DFT results

r²SCAN+rVV10 predicts that the band of the scissor of NH2 bonded to Si (mixed with the antisymmetric deformation of CH3 bonded to N; one mode per cell) at the reacting site after the step N-H* + SiMe2(NMe2)2 → N-SiMe2(NMe2)* + HNMe2 on β-Si3N4(0001) with 6.0 NH2 and 6.0 NH per nm² (1.5 nm² cell) (remark: not checked against measurements; the product may have lower forms) has an IIR per cell (E ⊥ surface) of 6.3 km/mol.
HSE06 on r²SCAN geometries gives Y-doped InGaZnO4 (R3m, 25% of Zn sites substituted, 3.1×10²¹ cm⁻³) (host crystal with unmixed Ga and Zn layers at its undoped r2SCAN lattice constants, regularly spaced neutral dopants, without spin-orbit effects) (remark: not checked against measurements) a band velocity at EF normalised to the undoped value after correction for band folding by the dopant array of 1.04, a Fermi-surface spectral weight of the unfolded band of 93 %, a projection of the band onto Y atoms at the Fermi surface of 2.8 % and a percentage contribution of the replaced atom to the undoped band at the Fermi level of 2.0 %.
r²SCAN+rVV10 predicts that a 6-atom Sn cluster on the bare α-Al2O3(0001) surface (lowest-energy geometry found, no chemical reaction with the support) (remark: this method missed its lab check) has a per-atom dissociation energy of the supported cluster into isolated adatoms of 1.20 eV, a ΔE for detaching one adatom to infinite separation on the surface of 1.70 eV, an Eb/n relative to isolated gas-phase atoms (positive = bound) of 3.12 eV, a fragmentation energy, N → 4 + 2 atoms, both fragments adsorbed of 1.75 eV and a fragmentation energy, N → 3 + 3 atoms, both fragments adsorbed of 1.36 eV.
PBE0-D3(BJ)/SMD//B3LYP-D4 predicts that the wet-etch step in which aqueous F⁻ breaks the Si-O bond of the SiO2 cluster model Si(OH)F2-OSiH3 (associative attack at 1 molar etchant, with 2 more water molecules included explicitly) (remark: this method missed its lab check) has a free energy of the pre-reaction complex with respect to the isolated reactants at 25 °C of -10.4 kJ mol⁻¹, a G(TS1) − G(separated reactants) for Si–F formation at 25 °C of 7.8 kJ mol⁻¹, a relative Gibbs energy of intermediate 1 (adduct, 25 °C, separated reactants = 0) of -23.2 kJ mol⁻¹, a ΔG of the second intermediate vs. separated reactants (adduct, 25 °C) of 13.3 kJ mol⁻¹, a ΔG of TS3 vs. separated reactants (Si-O bond breaking, 2 H transfers, 25 °C) of 48.8 kJ mol⁻¹ and a ΔGPC relative to isolated reactants (T = 25 °C) of -20.6 kJ mol⁻¹.
DD-r²SCAN gives a nearest-neighbor N_O–F_O pair in magnesium oxide (global-minimum configuration found for each charge state) (remark: the supercell may bias an open shell's anisotropy; not checked against measurements) a lowest eigenvalue of the elastic dipole tensor in charge state +1, with the Fermi level at the VBM (positive for lattice expansion) of 3.1 eV, a P2 (principal elastic dipole components ordered P1 ≤ P2 ≤ P3, positive = expansive), q = +1, EF = E_VBM of 5.1 eV and a P_max(q = +1, EF = E_VBM), largest eigenvalue of the elastic dipole tensor (positive = expansion) of 8.0 eV.
PBEsol + harmonic transition-state theory on rescaled r²SCAN geometries and vibrations predicts that B migration by the interstitial mechanism in Ru (space group P63/mmc) (in the fastest direction, along [001]) (remark: the same calculation in r2SCAN missed its lab check on diffusivities) has a common logarithm of the diffusion constant in m² s⁻¹ at 100 °C of -30.6, a common logarithm of the diffusion constant in m² s⁻¹ at 400 °C of -19.7, a common logarithm of the diffusion constant in m² s⁻¹ at 800 °C of -14.7, an apparent activation energy of the diffusion coefficient at 400 °C of 1.81 eV and a log10 D0 (D0 in m²/s, T = 400 °C) of -6.2.
scalar-relativistic r²SCAN gives a single gas-phase pair of neutral H and W atoms (spin treatment: unrestricted, state: lowest found) a ⟨S²⟩ at 0.7 Å of 8.75, a ⟨S²⟩ at 0.8 Å of 8.75, a ⟨S²⟩ at 0.9 Å of 8.75, a ⟨S²⟩ at 1 Å of 8.76, a ⟨S²⟩ at 1.1 Å of 8.76 and a ⟨S²⟩ at 1.2 Å of 8.76.
DD-PBE0 on HSE06 geometries predicts that a nearest-neighbor v_Si–v_C pair in 4H-silicon carbide (4H polytype, charge 0, spin 1, on the hexagonal site of Si and the quasi-cubic site of C, about Cs symmetry, nucleus: C with 3 Si at 1.83 Å, with the most spin, mean of 3 alike) (remark: the ground state is unsure) has an A_iso(¹³C) of 63.3 MHz, an axial component b of the carbon-13 hyperfine tensor (A∥ = a + 2b) of 22.4 MHz and a net unpaired spin inside the atomic Voronoi polyhedron of 0.516 electrons.
ωB97M-V//ωB97X-D3(BJ) gives gaseous Ir(EtCp)(C2H4)2 (name: (ethylcyclopentadienyl)bis(ethylene)iridium) an energy of the relaxed cation relative to the cation at the neutral geometry of -0.61 eV.
hybrid DFT (HSE06) predicts that a nearest-neighbor F_i–C_O pair in monoclinic hafnium oxide (space group P21/c, #14) (charge 0, spin 1/2, on the O site with 3 Hf at a mean 2.08 Å, about C1 symmetry, nucleus: C with 1 O at 1.44 Å and 3 Hf at 2.21 to 2.53 Å, part of the defect and with the most spin) (remark: a lower, rearranged state exists) has an A_iso(¹³C) of 65.0 MHz, an axial component b of the carbon-13 hyperfine tensor (A∥ = a + 2b) of 63.4 MHz, a net unpaired spin inside the atomic Voronoi polyhedron of 0.681 electrons, a site-projected net spin of s character (PAW sphere) of 0.021 electrons and a l = 1 component of the spin population in the atom's PAW sphere of 0.339 electrons.
LAK with a full core hole on r²SCAN geometries predicts that an O atom (neighbours Zn at 1.99 Å (which has 4 O), In at 2.08 Å (5 O), In at 2.08 Å (5 O); 2.75 Å from the defect) at an O vacancy (charge 0; the missing O was bonded to 1 In and 2 Ga; nearest metals Ga at 1.6 Å, Ga at 1.6 Å, In at 2.1 Å, Zn at 3.2 Å and In at 3.2 Å) in amorphous In-Ga-Zn-O (In:Ga:Zn = 2:1:1) (convolved with a 1 eV broadening function, energies calibrated on the observed peak of ZnO) (remark: not checked against measurements; a learned potential made the glass) has an O K-edge absorption intensity at the top of peak 1 of 3 (as a cross section) of 0.69 Mb, an oxygen K-edge photoabsorption cross section at peak 2 of 3 of 0.97 Mb and an oxygen K-edge X-ray absorption cross section at peak 3 of 3 of 0.78 Mb.
DFT (PBEsol) predicts that tetragonal KNbO3 with a 180° domain wall parallel to (110) (ε11 = ε22 = -3%, P ∥ x3) (remark: not checked against measurements; the path didn't fully converge) has a domain-wall motion barrier per unit wall area of 246.5 mJ/m².
ωB97M-V//ωB97X-D3(BJ) gives the gas-phase dissociation Ge(allyl)Cl3⁻ → Ge(allyl)Cl2 + Cl⁻ (remark: not checked against measurements) a reaction energy for dissociation at 0 K of 1.75 eV.
DFT (PBEsol) predicts that Bi-doped monoclinic ZrO2 (P21/c) with Bi on 18.8% of cation sites and charge-compensating vacancies on 4.69% of O sites (cell and ions relaxed to zero stress, single Zr26Bi6O61 SQS cell) has a mean static relative permittivity at constant strain of 22.9, a smallest eigenvalue of the static εr tensor at zero strain change of 19.9, an intermediate principal value of the clamped static dielectric tensor of 24.2 and a largest principal static εr at constant strain of 24.7.
r²SCAN on r²SCAN+rVV10 geometries gives one He atom in amorphous-phase Ta2O5 (remark: not checked against measurements; a learned potential made the glass; in some cells the barrier is only a lower bound for its path) a median of ETS − E_gas for permeation over 5 cells (TS: highest point of the easiest path through the glass, gas: free-gas reference state) of 0.87 eV and a median diffusion barrier over 5 cells (highest point on the lowest-barrier path through the glass, relative to the lowest-energy site) of 0.82 eV.
ωB97M-V//r²SCAN+rVV10 predicts that the reaction O-[C3H9Si]* + MoO2Cl2 → O-MoOCl2(O[C3H9Si])* at a full inhibitor layer of (dimethylamino)trimethylsilane (bound by SiMe3(NMe2) + H* → SiC3H9* + C2H7N; 2.7 per nm²), less one molecule per cell, on amorphous WO3 with 4.1 OH per nm² (a model of tungsten's native oxide) (1.46 nm² cell) (remark: not checked against measurements; one patch of a glass that a learned potential made) has a transition-state level, with the zero of energy at the separated reactants of 0.87 eV, an energy barrier with respect to the adsorbed state of 1.69 eV and a ΔE, separated reactants → adsorbed products of -0.68 eV.
HSE06 on r²SCAN geometries predicts that a Zn atom (bonded to 4 O; 3.02 Å from the defect) at an O vacancy holding two H (charge 0; as two H on metals; the missing O was bonded to 2 In and 2 Zn; nearest metals In at 2.1 Å, Zn at 2.2 Å, Zn at 2.3 Å, In at 2.3 Å and Zn at 3.3 Å) in amorphous ternary oxide containing indium and zinc in a mole ratio of 2 to 1 (remark: such values missed their lab check; a learned potential made the glass; the sign means little, as η is near 1) has a ⁶⁷Zn C_Q of -21.6 MHz.
PBE0-D3(BJ)//ωB97X-D3(BJ) gives the process e⁻ + AlCl2(NC4H8) → AlCl2 + NC4H8⁻ (dissociative attachment, gas phase) (ligand: pyrrolidino) (remark: not checked against measurements) a thermochemical reaction threshold ΔE(0 K) of 3.31 eV.
transition-state theory on rev-vdW-DF2//r²SCAN+rVV10 predicts that the reaction Mo(NtBu)2(NMe2)2 → Mo(NtBu)2(NMe2)* + NMe2* (Mo(NtBu)2(NMe2)2 = bis(tert-butylimido)bis(dimethylamido)molybdenum) at a full inhibitor layer of butylphosphonic acid (bound by BuPO3H2 → PC4H10O3* + ½ H2; 5.9 per nm²) on bare molybdenum(110) (at a gas pressure of 10 Pa, in a 1.54 nm² simulation cell) (remark: not checked against measurements; a structure isn't fully relaxed; a surface atom is drawn up, over an unknown barrier; an inhibitor lifts off the surface, over an unknown barrier; from a constrained structure, not a true saddle; includes a rearrangement of the surface; its electronic state is in doubt; the final products' energy is unknown; the inhibitors move aside, over an unknown barrier; with estimated vibrations) has a log10 of the site-normalised net rate (s⁻¹) at 150 °C, parallel reactions not considered of -55.7, a log10 of the site-normalised net rate (s⁻¹) at 250 °C, parallel reactions not considered of -46.5 and a log10 of the site-normalised net rate (s⁻¹) at 350 °C, parallel reactions not considered of -40.2.
DFT (r2SCAN) gives a regular In-O bond near the interface of amorphous SiO2 on amorphous InGaZnO4 (model 2) (0.4 Å into the amorphous SiO2 from interface 1, total charge 0, reaction: In-O + NH3 → In-NH2 + H-O) (remark: one path at one site in one model; the bonds that change differ from those named; may include a change elsewhere in the stack; not checked against measurements) an activation barrier in the forward direction of 3.14 eV, a reverse energy barrier of 0.39 eV and an energy of reaction (final minus initial state) of 2.75 eV.
RPBE gives N substituting for Al in an off-center position in Al1 Zr1 (space group Cmcm, #63) (remark: not checked against measurements; may depend on the cell's size) a formation energy relative to the most stable N site in the extreme Zr-rich limit, where a native defect has zero formation energy of 0.92 eV, a formation energy relative to the most stable N site in the extreme Al-rich limit, where a native defect has zero formation energy of 2.10 eV and an E_f − E_f,min for N sites at mid-range chemical potentials of 1.51 eV.
ωB97M-V//ωB97X-D3(BJ) gives gaseous Ni(CO)(N2) (name: carbonyl(dinitrogen)nickel) (remark: not checked against measurements; the double hybrid and the other functionals disagree) a vertical electron affinity EA_v of 0.08 eV, an adiabatic electron affinity (EA_a) of 0.27 eV and a vertical detachment energy of the anion of 0.48 eV.
DFT (r2SCAN) predicts that an O atom (bonded to 2 In and 1 Ga; 2.98 Å from the defect) at an O vacancy holding one H (charge -1; as H on metal; the missing O was bonded to 2 In and 1 Ga; nearest metals Ga at 2.1 Å, Ga at 2.3 Å, In at 2.6 Å, In at 2.8 Å and In at 3.5 Å) in amorphous InGaZnO4 (remark: not checked against measurements; a learned potential made the glass; it may ionize in a larger cell; metals trap two of the electrons, and in HSE06 such forms are almost never as stable as charge +1; without the cell's charged background, about 0.2 eV higher per unit of positive charge; with the core hole its sign may differ) has an O 1s binding energy shift in the initial-state approximation, relative to the O mean in the pristine film of -0.13 eV and an O 1s binding energy shift without final-state effects, relative to the same atom in the absence of the defect of 0.03 eV.
DFT (r2SCAN) predicts that an In atom (neighbours O at 2.07, 2.13, 2.13 and 2.18 Å; nearest metal Ga at 2.95 Å; 1.92 Å from the defect) at an O vacancy (charge +1; the missing O was bonded to 2 In and 1 Ga; nearest metals Ga at 1.7 Å, In at 1.9 Å, In at 2.7 Å, Ga at 3.1 Å and Ga at 3.2 Å) in amorphous ternary oxide containing indium and gallium in a mole ratio of 1 to 1 (remark: not checked against measurements; a learned potential made the glass; this method's Ga and In couplings were 30 to 70% too small in two measured radicals; the isotropic part lacks core polarization; this form is never the stable one in HSE06) has an A_iso(¹¹⁵In) of 1308 MHz, a ¹¹⁵In hyperfine coupling tensor principal component (smallest in magnitude) of 1251 MHz, an intermediate-magnitude principal value of the ¹¹⁵In hyperfine tensor of 1254 MHz and a principal value of A(¹¹⁵In) with the largest magnitude of 1418 MHz.